First-principles data

cubic Ce₆Pd₆P₁₇ (I4̄3m, cubic)
functional: DFT-r2SCAN
average Ce Bader charge: 1.69 e
average Pd Bader charge: -0.33 e
average P Bader charge: -0.48 e

orthorhombic Sr₂V₂O₇ (distrontium divanadate) (Cmc2₁, orthorhombic)
functional: DFT-r2SCAN
average Sr Bader charge: 1.66 e
average V Bader charge: 2.31 e
average O Bader charge: -1.14 e

orthorhombic Ca₃Ni₂Sn₃ (Cmcm, orthorhombic)
functional: DFT-r2SCAN
average Ca Bader charge: 1.36 e
average Ni Bader charge: -0.78 e
average Sn Bader charge: -0.84 e

Ba6InGe2 (Immm)
functional: DFT-r2SCAN
average Ba Bader charge: 0.97 e
average In Bader charge: -1.89 e
average Ge Bader charge: -1.76 e

monoclinic TlMgVCl₆ (C2/c, monoclinic)
functional: r2SCAN+U+rVV10
average Tl Bader charge: 0.81 e
average Mg Bader charge: 1.74 e
average V Bader charge: 1.79 e
average Cl Bader charge: -0.72 e

monoclinic Sc₈Fe₂Pt (C2/m, monoclinic)
functional: DFT-r2SCAN
average Sc Bader charge: 1.17 e
average Fe Bader charge: -3.02 e
average Pt Bader charge: -3.29 e

monoclinic TlLuGeSe₃ (P2₁/m, monoclinic)
functional: r2SCAN+rVV10
average Tl Bader charge: 0.60 e
average Lu Bader charge: 1.90 e
average Ge Bader charge: 0.59 e
average Se Bader charge: -1.03 e

Ti6IrGe2 (P-62m)
functional: DFT-r2SCAN
average Ti Bader charge: 1.09 e
average Ir Bader charge: -2.73 e
average Ge Bader charge: -1.91 e

cubic HgIn₂Bi (Fm3̄m, cubic)
functional: r2SCAN+rVV10
average Hg Bader charge: -0.34 e
average In Bader charge: 0.31 e
average Bi Bader charge: -0.29 e

CrPd9In2 (P4/mmm)
functional: DFT-r2SCAN
average Cr Bader charge: 1.04 e
average Pd Bader charge: -0.30 e
average In Bader charge: 0.84 e

La8Zn2Al (C2/m)
functional: DFT-r2SCAN
average La Bader charge: 0.62 e
average Zn Bader charge: -1.60 e
average Al Bader charge: -1.73 e

triclinic Mo₂AlGe₃ (P1, triclinic)
functional: DFT-r2SCAN
average Mo Bader charge: -0.07 e
average Al Bader charge: 1.55 e
average Ge Bader charge: -0.47 e

orthorhombic Ti₆Fe₅Ru (Immm, orthorhombic)
functional: DFT-r2SCAN
average Ti Bader charge: 1.33 e
average Fe Bader charge: -1.25 e
average Ru Bader charge: -1.74 e

tetragonal Pd₄Ag₃Te (I4/mmm, tetragonal)
functional: DFT-r2SCAN
average Pd Bader charge: -0.15 e
average Ag Bader charge: 0.11 e
average Te Bader charge: 0.26 e

Ba3MgRu2O9 (P63/mmc)
functional: DFT-r2SCAN
average Ba Bader charge: 1.61 e
average Mg Bader charge: 1.77 e
average Ru Bader charge: 2.02 e
average O Bader charge: -1.18 e

monoclinic RhPtSb₄ (P2₁/c, monoclinic)
functional: DFT-r2SCAN
average Rh Bader charge: -0.61 e
average Pt Bader charge: -0.89 e
average Sb Bader charge: 0.38 e

cubic Ta₃Ni₂₀B₆ (Fm3̄m, cubic)
functional: DFT-r2SCAN
average Ta Bader charge: 1.48 e
average Ni Bader charge: -0.13 e
average B Bader charge: -0.31 e

monoclinic Sr₂InSn₂ (C2/m, monoclinic)
functional: DFT-r2SCAN
average Sr Bader charge: 1.34 e
average In Bader charge: -0.32 e
average Sn Bader charge: -1.18 e

tetragonal BaMg₂PtGa (I4mm, tetragonal)
functional: DFT-r2SCAN
average Ba Bader charge: 1.22 e
average Mg Bader charge: 1.39 e
average Pt Bader charge: -2.43 e
average Ga Bader charge: -1.57 e

triclinic C₇H₁₄Ag₂N₄S₂ (P1̄, triclinic)
functional: r2SCAN+rVV10
average Ag Bader charge: 0.56 e
average C Bader charge: 0.26 e
average N Bader charge: -1.25 e
average H Bader charge: 0.12 e
average S Bader charge: 0.16 e

cubic AgAuBi (F4̄3m, cubic)
functional: DFT-r2SCAN
average Ag Bader charge: 0.12 e
average Au Bader charge: -0.62 e
average Bi Bader charge: 0.49 e

cubic Rb₃Bi (Fm3̄m, cubic)
functional: r2SCAN+rVV10
average Rb Bader charge: 0.66 e
average Bi Bader charge: -1.99 e

Mg15Al (P-6m2)
functional: DFT-r2SCAN
average Al Bader charge: -3.90 e

monoclinic LaCuC (C2/m, monoclinic)
functional: DFT-r2SCAN
average La Bader charge: 1.63 e
average Cu Bader charge: -0.60 e
average C Bader charge: -1.03 e

monoclinic Rb₂Ag₂PuTe₄ (C2/m, monoclinic)
functional: r2SCAN+rVV10
average Rb Bader charge: 0.78 e
average Ag Bader charge: 0.09 e
average Pu Bader charge: 1.62 e
average Te Bader charge: -0.84 e

monoclinic CaYSc (C2/m, monoclinic)
functional: DFT-r2SCAN
average Ca Bader charge: 1.01 e
average Y Bader charge: 0.01 e

rhombohedral Ba₂LaSbO₆ (R3̄, rhombohedral)
functional: DFT-r2SCAN
average Ba Bader charge: 1.58 e
average La Bader charge: 2.10 e
average Sb Bader charge: 3.02 e
average O Bader charge: -1.38 e

tetragonal Sr₃Cu₂Fe₂O₅Se₂ (I4/mmm, tetragonal)
functional: DFT-r2SCAN
average Sr Bader charge: 1.57 e
average Cu Bader charge: 0.35 e
average Fe Bader charge: 1.72 e
average O Bader charge: -1.34 e
average Se Bader charge: -1.08 e

orthorhombic Ca₅LaPt₆ (Cmmm, orthorhombic)
functional: DFT-r2SCAN
average Ca Bader charge: 1.38 e
average La Bader charge: 1.53 e
average Pt Bader charge: -1.40 e

Sr2Ag3GaGe4 (P-4m2)
functional: DFT-r2SCAN
average Sr Bader charge: 1.41 e
average Ag Bader charge: -0.42 e
average Ga Bader charge: 0.15 e
average Ge Bader charge: -0.43 e

monoclinic LiYb₂Cl₅ (C2/c, monoclinic)
functional: DFT-r2SCAN
average Li Bader charge: 0.91 e
average Yb Bader charge: 1.61 e
average Cl Bader charge: -0.83 e

monoclinic RbNaZrO₃ (C2/c, monoclinic)
functional: DFT-r2SCAN
average Rb Bader charge: 0.83 e
average Na Bader charge: 0.87 e
average Zr Bader charge: 2.49 e
average O Bader charge: -1.40 e